| Crystal | Symmetry | System | Functional | Remark | Result |
|---|---|---|---|---|---|
| (2×2)-O/Ru(0001) (1/4 ML O, hcp) with an additional 7.9 Cl nm⁻² adsorbed | - | 1.01 nm^2 surface supercell | RPBE//r2SCAN+rVV10 | r2SCAN+rVV10 missed its lab check on level shifts | work function 5.76 eV; change in work function from the unmodified surface 0.76 eV |
| Ru(EtCp)2 adsorbed on bare NiSi(010), in the setting Pnma, whose b is the shortest axis | - | coverage 0.44 per nm², intact | vdW-DF2 | not checked against measurements; the thin slab distorts; the surface is metastable, as it has a lower form | adsorption energy (negative if bound) -0.63 eV |
| 8-monolayer-thick MoSe₂ film with AbA BcB CaC AbA BcB CaC AbA BcB stacking order | - | site order: bottom to top, uppercase = anion | LDA | not checked against measurements; the LDA lacks long-range dispersion | interlayer binding energy (per interface) 12.81 meV/Å² |
| silicon (111) surface, fully hydrogen-terminated with one H per top Si atom, after adsorbing 3.5 H per nm² | - | 1.15 nm^2 surface supercell | r2SCAN+rVV10 | a rebuilt layer, which a real surface needn't reach; from a provisional projection | mean ICOHP of the intact back bonds to Si before the modification (lifted surface Si bonded to 2 H of the added atoms) -5.55 eV; mean ICOHP of the intact back bonds to Si after the modification (lifted surface Si bonded to 2 H of the added atoms) -5.52 eV |
| gaseous CF3COMe⁺ | - | doublet, cation of: 1,1,1-trifluoroacetone | ωB97X-D3(BJ) | - | zero-point energy 1.619 eV |
| dissociative electron attachment to gas-phase HfCl₂(NH₂) yielding Cl⁻ and HfCl(NH₂) | - | - | B2GP-PLYP-D3(BJ)//ωB97X-D3(BJ) | not checked against measurements; the spin-orbit correction may lower a closed shell slightly too much | thermochemical threshold energy at 0 K 1.71 eV |
| gaseous HfCl3(OEt) | - | name: trichloro(ethoxo)hafnium | B2GP-PLYP-D3(BJ)//ωB97X-D3(BJ) | not checked against measurements | vertical ionization energy 11.28 eV; adiabatic ionization energy 10.48 eV; adiabatic electron affinity 0.52 eV; anion vertical detachment energy 1.92 eV |
| isolated iodine adatom on an unsupported 2H-WS₂ monolayer | - | - | rev-vdW-DF2 | not checked against measurements | formation energy when neutral (from solid I) 0.90 eV |
| fluorinated α-Al₂O₃(0001) with 15.3×10¹⁴ F/cm² | - | reaction Al(acac)3* → Al vacancy + Al(acac)3(g) at a top Al atom (originally bonded to 3 O and 3 F), 1.37 nm^2 surface supercell | RPBE//r2SCAN+rVV10 | not checked against measurements; a state may be metastable | desorption energy of the etch product -0.73 eV |
| Si at the Rh(111)/β-Si₃N₄(0001) coincidence interface | - | 1 solute per 1.56 nm², 25:3 surface unit cell match, twist angle 30°, Si₃N₄ strain 2% and 2% | GGA-PBEsol | the same calculation in r2SCAN missed its lab check; an idealized interface, with no sites tried inside the Si3N4 | Rice-Wang change in the work of separation per solute atom (negative if embrittling) (solute on the Rh fracture surface) 0.24 eV |
| gas-phase abstraction reaction of H atoms with NiCl₂ to give NiCl and HCl | - | - | ωB97X-D3(BJ) | - | activation entropy at 298 K and 1 bar (from separated reactants, doublet path) -92.3 J/(mol K); zero-point contribution to the activation enthalpy (from separated reactants, doublet path) 12.5 kJ/mol |
| bare Pt(111) surface | - | one impact of a neutral 4 eV Xe atom, incidence angle 45° from the surface normal, impact parameters 1.72 and 1.99 Å to two top-layer Pt atoms, slab at 0 K, at peak force on the projectile | r2SCAN+rVV10 on r2SCAN geometries | not checked against measurements; one trajectory, not a mean | potential energy (relative to the slab at rest and the projectile far away) 1.10 eV |
| reaction Pt(CH3)2(cod)* → Pt(cyclo[CH2CH2CHCHCH2CHCHCH])(CH3)2* + H* on Si-terminated PtSi(011) (axes b < a < c) | - | cod: 1,5-cyclooctadiene | RPBE//rev-vdW-DF2 | it probably has a faster way to split | activation barrier from the adsorbed reactant 1.32 eV; energy of the transition state relative to the gas-phase reactant 1.10 eV |
| gas-phase dissociation Ti(NCO)(OMe)3⁻ → Ti(NCO)(OMe)2 + OCH3⁻ | - | - | ωB97M-V//ωB97X-D3(BJ) | not checked against measurements | dissociation energy at 0 K 3.56 eV |
| TaN | Fm-3m, cubic | [111] tensile deformation with full transverse and shear relaxation | r²SCAN | in r2SCAN the structure is unstable, or nearly so, even before it's strained | volume change (at 60% tensile strain) 32.9 % |
| NH₃-promoted aqueous hydrolysis of the Si-Si bond of Si(SiH₃)(OH)₂-SiH₃ (Si cluster model) | - | 3 extra explicit H2O, [etchant] = 1 M, associative pathway | ωB97M-V/C-PCM//B3LYP-D4 | this method missed its lab check | Gibbs energy barrier at 25 °C (largest rise from the reactants or any minimum reached first) 53.9 kJ/mol; log10 of the Eyring rate per bond in s⁻¹ (25 °C, 1 mol/L of etchant) 3.3 |